At the DFT-PBE level, ordered CoP$_{0.5}$As$_{0.5}$ (space group Pmn2$_1$, #31) shows a density of states within about 0.2 eV of the Fermi level of 0.537 states/eV per atom. At the DFT-PBEsol level, the (010) surface of NaLiGa8 (space group C2/m) (6.3 Å film) (remark: doubtful) shows a density of states within about 0.2 eV of the Fermi level of 0.385 states/eV per atom. According to DFT-PBE, HfCo$_2$Si$_2$(100) (space group I4/mmm, #139) (film 7.4 angstroms in thickness) has a density of states within about 0.2 eV of the Fermi level of 0.944 states/eV per atom. According to DFT-PBEsol, rock-salt hafnium nitride has a density of states within about 0.2 eV of the Fermi level of 0.304 states/eV per atom and a mean Fermi velocity of 10.90 10⁵ m/s. According to DFT-PBEsol, the (0001) surface of MoRu3 (space group P63/mmc) (10.7 Å film) has a density of states within about 0.2 eV of the Fermi level of 0.905 states/eV per atom. At the DFT-PBEsol level, orthorhombic molybdenum nickel boride(010) (film 6.7 angstroms in thickness) shows a density of states within about 0.2 eV of the Fermi level of 0.461 states/eV per atom. According to DFT-PBE, ReSTe (space group P6$_3$mc, #186) has a density of states within about 0.2 eV of the Fermi level of 0.768 states/eV per atom. According to DFT-PBE, FeMnP$_2$ (space group Pmn2$_1$, #31) has a density of states within about 0.2 eV of the Fermi level of 0.596 states/eV per atom, a spin polarisation near the Fermi level of -55.76 % and a largest spin moment on one atom of 0.760 μB. According to optB86b-vdW, Co$_2$CaGe$_2$(101) (space group I4/mmm, #139) (film 7.4 angstroms in thickness) (remark: doubtful) has a density of states within about 0.2 eV of the Fermi level of 0.564 states/eV per atom. At the PBE+rVV10L level, dicobalt phosphide(001) (space group Pnma, #62) (film 9.8 angstroms in thickness) shows a density of states within about 0.2 eV of the Fermi level of 1.244 states/eV per atom. According to DFT-PBE, a (111) film of ZrIr3 (about 9 Å thick, with Al for the outermost Ir) has a density of states within about 0.2 eV of the Fermi level of 0.534 states/eV per atom. According to DFT-PBEsol, Al$_2$GaEuAs (space group P3m1, #156) (remark: doubtful) has a density of states within about 0.2 eV of the Fermi level of 0.612 states/eV per atom and a spin polarisation near the Fermi level of 59.24 %. At the DFT-PBE level, Co$_2$Ir(001) (space group C2/c, #15) (film 8.3 angstroms in thickness) shows a density of states within about 0.2 eV of the Fermi level of 1.489 states/eV per atom, a spin polarisation near the Fermi level of -16.20 % and a largest spin moment on one atom of 1.775 μB. At the PBE+rVV10L level, a film with its surfaces parallel to the (001) planes of titanium disilicide (ca. 7 Å thick, outermost silicon exchanged for aluminum) shows a density of states within about 0.2 eV of the Fermi level of 0.825 states/eV per atom. At the DFT-PBEsol level, the (100) surface of Ti5MoN6 (space group C2/m) (13.4 Å film) shows a density of states within about 0.2 eV of the Fermi level of 0.448 states/eV per atom. At the PW91 level, ordered Hf$_{0.5}$Ti$_{0.5}$Si$_2$(010) (space group Amm2, #38) (film 7.2 angstroms in thickness) shows a density of states within about 0.2 eV of the Fermi level of 0.703 states/eV per atom.